Calculated properties

| formula | space group | case | functional | remark | formation energy [eV] |
|---|---|---|---|---|---|
| Ir5WTi6 | Cmmm, #65 | neutral V_Ir (site 3 of 3), 36-atom cell, μi = μi(pure element) | r²SCAN+SOC | doubtful: it includes the strain energy of another functional's geometry | 1.46 |
| Fe15Co | Pm-3m | neutral Fe vacancy (site 1 of 4), 32-atom cell, Co-rich | r²SCAN | doubtful: it includes the strain energy of another functional's geometry | 2.02 |